Computed values

[LAK + Landauer transport] Σ13 (31-40)[0001] symmetric tilt grain boundary in hcp Re (remark: the same calculation in r2SCAN missed its lab check): area-normalized resistance = 2.11 fΩ m², mean probability of electron backscattering at the interface = 68.4 %, Landauer conductance per unit area = 0.3244 ×10¹⁵ S/m²
[r2SCAN + Landauer transport] Σ37 (750)[001] symmetric tilt grain boundary in bcc Mo (remark: this method missed its lab check): area-normalized resistance = 0.640 fΩ m², mean probability of electron backscattering at the interface = 43.1 %, Landauer conductance per unit area = 0.6735 ×10¹⁵ S/m²